Simulation summary

According to harmonic transition-state theory on optB88-vdW//rev-vdW-DF2, the step from cyclo[CH(O)CH₂CHCHCHCH]* and O* (initial state) to cyclo[CH(O)CHCHCHCHCH]* and OH* (final state) on the Rh(111) facet (remark: the same calculation in rev-vdW-DF2 missed its lab check on barriers; a lower path, on which other bonds change too, may exist) has a log₁₀(k_1/s⁻¹), forward step, per site with θ = 1 for each adsorbed reactant, T = 200 °C of 1.1, a log₁₀(k_1/s⁻¹), forward step, per site with θ = 1 for each adsorbed reactant, T = 300 °C of 3.3, a log₁₀(k_1/s⁻¹), forward step, per site with θ = 1 for each adsorbed reactant, T = 400 °C of 4.8 and a log10 of the reverse reaction rate per site in s⁻¹ at unit coverages and 300 °C of 0.7. At the PBE0-D3(BJ)//ωB97X-D3(BJ) level, the gas-phase dissociative electron attachment e⁻ + PhCOOH → Ph⁻ + HOCO (parent molecule: benzoic acid) (remark: not checked against measurements) shows a thermodynamic threshold (T = 0 K) of 3.63 eV. According to harmonic transition-state theory on RPBE//rev-vdW-DF2, the reaction H2* + F* → HF* + H* on Mo(321) has a log₁₀(k_1/s⁻¹), forward step, per site with θ = 1 for each adsorbed reactant, T = 200 °C of -1.1, a log₁₀(k_1/s⁻¹), forward step, per site with θ = 1 for each adsorbed reactant, T = 300 °C of 1.4, a log₁₀(k_1/s⁻¹), forward step, per site with θ = 1 for each adsorbed reactant, T = 400 °C of 3.1 and a log10 of the reverse reaction rate per site in s⁻¹ at unit coverages and 300 °C of 9.8. At the r2SCAN+rVV10 level, P21/c Hf₀.₅Zr₀.₅O₂ with 6.25% of the cations replaced by Gd, charge-balanced by O vacancies at 1.56% site concentration (coherent with the (001) plane of the polar phase at 0% biaxial strain, in its own most stable orientation, one SQS supercell (Hf₁₅Zr₁₅Gd₂O₆₃)) shows a mean atomic charge of Gd from Bader analysis of 2.20 e, a mean atomic charge of Hf from Bader analysis of 2.72 e, a mean atomic charge of Zr from Bader analysis of 2.68 e and a mean atomic charge of O from Bader analysis of -1.35 e. According to r2SCAN+rVV10//rev-vdW-DF2, the reaction Ir(chd)* + O* → Ir* + cyclo[CH(O)CHCH2CH2CHCH]* on Ir(211) (chd: 1,3-cyclohexadiene) (remark: the same calculation in rev-vdW-DF2 missed its lab check; the barrier may be far too high, as the path may not begin at the reactant's lowest pose) has an activation energy E_a (reference: reactants adsorbed separately) of 3.88 eV. At the r2SCAN-D4/SMD//B3LYP-D4 level, the solution-phase oxidation by HO₂⁻ of the Ge–Si linkage in GeH₂(SiH₃)–SiH₃ (a cluster mimicking SiGe, with water as solvent) (1 further explicit water, etchant at 1 mol/L, multistep oxidation) (remark: this method missed its lab check; the change with temperature is unreliable; with so few waters the separated reactants lie too high, so the etchant seems too reactive; ωB97M-V's barriers for Ge and SiGe are far above those from measured etch rates) shows a log10 of the per-bond transition state theory rate in s⁻¹ at 80 °C in 1 M etchant of 7.5. At the r2SCAN meta-GGA level, an O atom (bonded to 3 Ga; 2.61 Å from the defect) at interstitial H (charge +1; as a hydroxyl; nearest metals Ga at 2.3 Å, Zn at 2.4 Å, Ga at 2.5 Å, Zn at 2.7 Å and Ga at 2.9 Å) in a-InGaZnO (In:Ga:Zn = 1:2:1) (remark: not checked against measurements; a learned potential made the glass; without the cell's charged background, about 0.2 eV higher per unit of positive charge; with the core hole its sign may differ) shows an O 1s binding energy shift without final-state effects, relative to the O average in the defect-free film of 0.16 eV and an O 1s binding energy shift in the initial-state approximation, relative to the same atom without the defect of 0.02 eV. At the transition-state theory on r2SCAN+rVV10 level, a lone hydrogen adatom on otherwise adsorbate-free β-Si₃N₄(0001) (remark: this method missed its lab check on barriers; the surface is metastable, as it has a lower form) shows a site-to-site jump frequency per path along the easiest direction at 25 °C of 1.2e-23 s⁻¹, a site-to-site jump frequency per path along the easiest direction at 100 °C of 2.2e-16 s⁻¹, a site-to-site jump frequency per path along the easiest direction at 250 °C of 4.3e-08 s⁻¹ and a site-to-site jump frequency per path along the easiest direction at 400 °C of 0.0018 s⁻¹. According to PBEsol ΔSCF on HSE06 geometries, an Al atom (bonded to 5 O at 1.83 to 1.95 Å; 4.4 Å from the defect's centre; 1.0 Å into the amorphous Al2O3 from the interface) at interstitial H (charge +1; 2.2 Å into the amorphous Al2O3 from the interface) in a stack of amorphous ZrO2 on amorphous Al2O3 (remark: atoms' shifts narrowly missed their lab check; one small model of the interface; includes a wider rearrangement of the stack; the frozen core made Al's shifts 12% off in test molecules) has an Al 2p BE shift (reference: mean peak position inside the amorphous Al₂O₃, defect absent) of 0.34 eV, an initial-state component of the Al 2p binding-energy shift, referenced to the average peak position inside the pristine a-Al₂O₃ of 0.64 eV and an Al 2p final-state shift, referenced to the mean peak position in the interior of the pristine amorphous Al₂O₃ of -0.30 eV. According to PBEsol ΔSCF on r2SCAN+rVV10 geometries, a Ti atom (in C6H18N3Ti; bonded to 3 N, and to 2 O of the surface) of the adsorbed product of the step Ti(NMe2)4 → Ti(NMe2)3* + NMe2* on Ru(0001) with a quarter monolayer of atomic oxygen adsorbed at hcp hollows in a (2×2) arrangement (θ = 0.99 nm⁻²) (remark: not checked against measurements; the product may have lower forms; less sure for a transition metal in a compound) has a core-level Ti 2p3/2 binding-energy shift (relative to Ti bonded to 4 N in gaseous Ti(NMe2)4, after adding the adsorbate-free surface's work function) of 0.19 eV. At the r2SCAN meta-GGA level, a Zn atom (with a share of the trapped electrons; neighbours O at 1.95, 2.09 and 2.10 Å; nearest metal Zn at 2.46 Å; 3.05 Å from the defect) at interstitial H (charge -1; as a hydroxyl; nearest metals Zn at 2.5 Å, Zn at 2.6 Å, Zn at 2.7 Å, Zn at 3.0 Å and Zn at 3.0 Å) in gallium zinc oxide (amorphous, 1 Ga per 5 Zn) (remark: a learned potential made the glass; it may ionize in a larger cell; metals trap two of the electrons, and in HSE06 such forms are almost never as stable as charge +1) shows a change in s-orbital occupation in the atomic sphere relative to the same atom in the defect-free structure of 0.11. At the r2SCAN+rVV10 level, Ti-doped tetragonal ZrO₂ (P42/nmc) with 6.25% of the cation sites substituted (coherent with the (111) plane of the polar phase at -3% biaxial strain, in its own most stable orientation, one SQS supercell (Zr₃₀Ti₂O₆₄)) (remark: this method missed its lab check; the tetragonal cell is distorted, and is tetragonal only on average) shows a one third of the trace of the static dielectric tensor at fixed strain of 32.9, an out-of-plane static dielectric constant (constant strain, fourfold axis ~55° from the surface normal) of 34.6, a lowest principal clamped static permittivity ε^S of 16.9, an ε_2^S (static, ε_1^S ≤ ε_2^S ≤ ε_3^S, principal values) of 37.1 and a largest principal static relative permittivity ε^S of 44.7. At the TASK on r2SCAN geometries level, InP (space group F-43m) doped with 7.3×10²⁰ cm⁻³ Se occupying 3.7% of the P sublattice (regular array of uncharged dopant atoms, r2SCAN+rVV10-optimized cell of the undoped host, spin-orbit effects omitted) (remark: not checked against measurements) shows a Fermi velocity relative to that of the undoped band, corrected for supercell zone folding of 0.98, an unfolded spectral weight at the Fermi wave vector k_F of 95 %, a Se character of the band at the Fermi surface of 4.0 % and a wavefunction weight of the undoped band on the replaced atom at k_F of 1.6 %. At the r2SCAN ΔSCF on r2SCAN+rVV10 geometries level, an O atom (in Cl2MoO; bonded to Mo) of the adsorbed product of the step O-MoOCl3* + H → O-MoOCl2* + HCl (earlier: MoOCl4 binds at O-H and loses Cl as HCl) on α-cristobalite SiO2(101) with 4.9 single silanols per nm² (coverage 0.61 per nm²) (remark: its lab check passed, but had no case like this; the product may have lower forms) shows an O 1s core-electron binding energy (CEBE) from the adsorbate-free substrate's vacuum level on a scale anchored to one measured line of 537.37 eV, an O 1s CLS relative to the substrate component of -0.60 eV, an initial-state component of the O 1s binding energy shift with respect to the substrate line of 0.86 eV and a final-state contribution to the O 1s core-level shift relative to the substrate peak of -1.46 eV. According to HSE06 on r2SCAN+rVV10 geometries, a nonpolar o-phase (Pbcn) Hf₀.₅Zr₀.₅O₂ (100) film with 5 layers of metal ions and vacuum on both sides (indexed with a = 4.9 Å, b = 5.7 Å, c = 5.2 Å, alternating Hf/Zr layers, no adsorbates) (remark: not checked against measurements; the k-mesh can miss a band edge) has an E_vac − E_VBM averaged over both surfaces of 8.32 eV, a χ (mean of both faces) of 2.77 eV and a calculated E_gap (counting any surface states) of 5.55 eV. According to DD-PBE0 on r2SCAN+rVV10 geometries, rutile TiO₂ with 1 Mg_Ti and 2 H_i per 16-f.u. cell (minimum-energy configuration among those examined, no residual stress, sp. gr. P1̄) (remark: not checked against measurements; the rutile cell can't hold a distortion that may lower it) has a calculated E_gap of 3.33 eV. According to RPBE at r2SCAN's lattice, Si on Al's site in wurtzite AlN (space group P63mc) (charge +1, C3v symmetry) has a ⟨d(Si–N)⟩ over 4 N neighbors of the defect Si of 1.781 Å. At the RPBE level, Ti at the Cu(111)/Ti-terminated TiN(111) coincidence interface (1 solute per 0.66 nm², 4:3 surface unit cell match, twist angle 30°, TiN strain -2.4% and -2.4%) (remark: the same calculation in r2SCAN missed its lab check; an idealized interface, with no sites tried inside the TiN; the conductor would break within itself first) shows a Δ(2γ_int) per solute atom in the Rice-Wang model, solute on the Cu fracture surface (negative = embrittling) of 0.20 eV. At the RPBE//r2SCAN+rVV10 level, the reaction Al(HCOO)* + F* + HCOOH(g) → Al(HCOO)2* + HF(g) at a top Al atom (originally bonded to 3 O and 3 F) on fluorinated α-Al2O3(0001), with 15.3 F per nm² (1.37 nm² cell) (remark: not checked against measurements) shows a reaction energy ΔE for taking up the ligand of 1.15 eV. According to ωB97M-V//ωB97X-D3(BJ), electron-induced dipolar dissociation (DD) of an isolated IrF molecule into Ir⁺ and F⁻ (remark: not checked against measurements; unsure, as CCSD(T) disagrees; includes a large, rough spin-orbit shift; a ground state's spin is unsure) has a thermodynamic threshold (T = 0 K) of 9.70 eV. According to PBEsol on r2SCAN+rVV10 geometries, a free-standing (101) film of 12 cation layers cut from polar orthorhombic (Pca21) HfO2 (polar axis c, bare) (remark: not checked against measurements) has a parent bulk phase energy with the monoclinic (P21/c) bulk set to zero of 60.0 meV per cation. According to r2SCAN meta-GGA, a Ga atom (neighbours O at 1.83, 1.86 and 1.93 Å; H at 1.59 Å; nearest metal Ga at 3.12 Å; 1.59 Å from the defect) at an O vacancy holding one H (charge +1; as H on metal; the missing O was bonded to 2 In, 1 Ga and 1 Zn; nearest metals Ga at 1.8 Å, Zn at 2.2 Å, In at 2.6 Å, In at 2.8 Å and Ga at 3.3 Å) in InGaZnO₄ quenched into the amorphous state at 270 K ps⁻¹ (remark: not checked against measurements; a learned potential made the glass; without the cell's charged background, about 0.2 eV higher per unit of positive charge; with the core hole its sign may differ) has a Ga 1s binding energy shift without final-state effects, relative to the Ga average in the defect-free film of 0.37 eV and a Ga 1s binding energy shift in the initial-state approximation, relative to the same atom without the defect of 0.21 eV. At the r2SCAN ΔSCF on HSE06 geometries level, an N atom (bonded to 1 H at 1.01 Å and 3 Ga at 1.95 Å; bonded to the added H; 3.7 Å into the Al0.25Ga0.75N from the interface at the Ga face (0001) of GaN) at interstitial H (charge +1; 2.7 Å into the Al0.25Ga0.75N from the interface at the Ga face (0001) of GaN) in a stack of pseudomorphic Al0.25Ga0.75N on GaN(0001) (remark: atoms' shifts narrowly missed their lab check; one small model of the interface; the alloy is an ordered stand-in; includes this model's interface dipole) shows a shift in the nitrogen 1s core-electron binding energy from its mean inside the pristine GaN of 1.20 eV. At the scalar-relativistic MP2 level, an isolated neutral N–Se atom pair (lowest electronic state found, head-on collision, vs. center-of-mass energy) (remark: not checked against measurements) shows an apsis of the collision at 3000 eV of 0.2475 Å. At the rev-vdW-DF2//r2SCAN+rVV10 level, the reaction Cl* + H* → HCl(g) (recombinative desorption) at two neighbouring rebonded atoms at a step's foot (Si-Cl and Si-H) on otherwise clean Si(001)-2×1 with rebonded SB steps (4.73 nm² cell) (remark: r2SCAN+rVV10 missed its lab check on barriers; a structure isn't fully relaxed; no saddle was found; other bonds change too; the steps were kept buckled, though a level form with spins is lower in some methods) shows a forward reaction barrier, E_a,fwd of 2.84 eV. At the HSE06 (relaxed in HSE06) level, a-In-Ga-O (In:Ga = 3:1) containing an O_i defect (remark: a learned potential made the glass; not checked against measurements, and a related check on crystals missed) shows a standard deviation of the ε(0/-2) transition level across defect sites of 0.15 eV, a standard deviation of the ε(0/-1) transition level across defect sites of 0.23 eV, a standard deviation of the ε(-1/-2) transition level across defect sites of 0.24 eV, a std. dev. among sites of the 0/-2 transition energy level w.r.t. the VBM of 0.12 eV, a std. dev. among sites of the 0/-1 transition energy level w.r.t. the VBM of 0.22 eV and a std. dev. among sites of the -1/-2 transition energy level w.r.t. the VBM of 0.21 eV. At the transition-state theory on rev-vdW-DF2//r2SCAN+rVV10 level, the reaction Mo(cht)(CO)3 → C10H7MoO3* + H* (by C-H scission; Mo(cht)(CO)3 = tricarbonyl(cycloheptatriene)molybdenum) at a full inhibitor layer of bis(dimethylamino)dimethylsilane (bound by SiMe2(NMe2)2 → SiC4H12N* + C2H6N*; 1.3 per nm²), less one molecule per cell, on clean (110) surface of tungsten (1.48 nm² surface unit cell, gas-phase pressure of 10 Pa) (remark: not checked against measurements; with estimated vibrations) shows an Arrhenius E_a of the reaction from the adsorbed state at 250 °C of 0.61 eV, a log k (base 10, k in s⁻¹) for the surface reaction from the adsorbed state at 250 °C of 7.3, a log k_b (base 10, backward reaction, s⁻¹) at 250 °C of 5.4 and a log10 of the reaction probability per impingement at T = 250 °C of 0.0. At the r2SCAN meta-GGA level, an O atom (bonded to 1 Ga and 2 Zn; to 1 Ga and 3 Zn without the defect; 3.32 Å from the defect) at an O vacancy holding one H (charge +1; as H on metal; the missing O was bonded to 1 In and 3 Zn; nearest metals Zn at 1.9 Å, Zn at 1.9 Å, Zn at 1.9 Å, In at 2.4 Å and Zn at 3.4 Å) in amorphous In-Ga-Zn oxide (In:Ga:Zn = 1:1:4) (remark: not checked against measurements; a learned potential made the glass; without the cell's charged background, about 0.2 eV higher per unit of positive charge; with the core hole its sign may differ) shows an O 1s binding energy shift without final-state effects, relative to the O average in the defect-free film of -0.10 eV and an O 1s binding energy shift in the initial-state approximation, relative to the same atom without the defect of -0.30 eV. According to PBE0-D3(BJ), gaseous WCp(CO)2(NO) has a shortest W-C bond length (center to ligand) of 1.973 Å, a longest W-C bond length, centre to ligand of 2.364 Å, a W-N bond distance, center to ligand of 1.808 Å, an intrinsic atomic orbital partial charge on the central tungsten of 0.64 e and a net atomic charge of the central tungsten atom by Bader partitioning of 1.64 e. At the r2SCAN+rVV10 level, the reaction Si-O + H2O → Si-OH + H-O of one molecule with one Si-O bond in Al₂SiO₅ (amorphous) (at one 1.57 Å bond of the attacked SiO4 unit, selected for low transition-state energy, the leaving O bridging 1 Si and 1 Al at an angle of 147°) (remark: this method missed its lab check on reaction energies; a learned potential made the glass; other bonds change too; the search is unsure in glasses with a metal; the attacked bond doesn't fully break) shows a reaction free energy (25 °C, 1 bar of each gas) of 0.00 eV, a reaction free energy (400 °C, 1 bar of each gas) of 0.64 eV and a reaction free energy (900 °C, 1 bar of each gas) of 1.47 eV. According to HSE06 on r2SCAN geometries (VASP), interstitial Ar at the (111) extrinsic stacking fault in Ge (space group Fd3̄m) (charge state 0) (remark: not checked against measurements) has an E_seg at the lowest-energy site in or beside the fault (negative means bound) of -1.423 eV. At the optB88-vdW//rev-vdW-DF2 level, surface decomposition of Cu(C₂H₄)* to Cu* + C₂H₄* over Cu(111) (remark: this method puts whole depositions too far uphill) shows a ΔE_r (each adsorbed species calculated separately) of 0.57 eV.